At the r2SCAN+rVV10 level, HCl/fluorinated m-HfO$_{2}$($\bar{1}$11) (18.3 F nm⁻²) (molecular adsorption, coverage 0.76 nm⁻²) (remark: not checked against measurements; the surface is metastable, as it has a lower form; a bond of the surface opens) shows an adsorption energy (negative if bound) of -0.40 eV.
At the r2SCAN+rVV10 level, AsH2(tBu) adsorbed on α-cristobalite SiO2(101) with 4.9 single silanols per nm² (molecular adsorption, coverage 0.61 nm⁻²) (remark: this method missed its lab check) shows an adsorption energy (negative if bound) of -0.54 eV.
According to rev-vdW-DF2//r2SCAN+rVV10, N,N'-dimethylacetamidine adsorbed on hydroxylated α-Al2O3(0001), with 15.3 bridging OH per nm² (coverage 0.73 per nm², intact) (remark: not checked against measurements) has an adsorption energy (negative if bound) of -0.86 eV.
According to HSE06-D3//r2SCAN+rVV10, ClF3 adsorbed on Si(100)-(2×1), with one NH2 and one H on each dimer, and every NH2 on the same side of the row (coverage 0.85 per nm², intact) (remark: not checked against measurements; at best metastable, as a reacted form is lower in r2SCAN+rVV10) has an adsorption energy (negative if bound) of -0.89 eV.
According to RPBE, BH$_{3}$ adsorbed on the Ru(0001)(2×2)-O surface with O in hcp hollows at 1/4 ML (molecular adsorption, coverage 0.99 nm⁻²) (remark: not checked against measurements; counts from the monomer, though the vapour can be largely dimers; at best metastable, as a reacted form is lower in r2SCAN+rVV10) has an adsorption energy (negative if bound) of -1.62 eV.
According to rev-vdW-DF2, GeEt4 adsorbed on bare Cu(111) (coverage 0.67 per nm², intact) (remark: the same calculation in r2SCAN+rVV10 missed its lab check) has an adsorption energy (negative if bound) of -0.65 eV.